Simulation summary

According to PBEsol, SrTe3 (P-421m) has an electron effective mass of 0.17 m_e.
At the rVV10 level, an isolated sheet of NiSeS (R-3m) (2 layers) shows a cleavage energy of 0.7 J/m2.